Simulation summary

[PBEsol] BaPtZn₃ (Cmc2₁) (remark: without LO-TO splitting): top zone-centre optical mode = 193 cm^-1
[MACE-MPA-0 (machine-learned potential)] Ag₅Au₆Ge (C2/m) (remark: without LO-TO splitting): top zone-centre optical mode = 140 cm^-1